DFT results

LDA predicts that NiSn (No. 12) has a density of states within about 0.2 eV of the Fermi level of 0.344 states/eV per atom.
HSE06 gives LiLu2RuO6 (C2/m) (on the lattice of LiLa2RuO6) a net magnetic moment of 0.30 μB per atom.